formula, system, method, nuclear quadrupole coupling constant (NQCC) of gallium-69 [MHz], net spin within the atom's Voronoi cell [electrons]
hexagonal gallium(III) nitride, "nearest-neighbor Mn_Ga–Ge_Ga pair, charge +1, spin 2, about C1 symmetry, nucleus: Ga with 4 N at 1.93 to 1.97 Å, 3.18 Å from the atom with the most spin", PBEsol on HSE06 geometries, 7.42, 0.013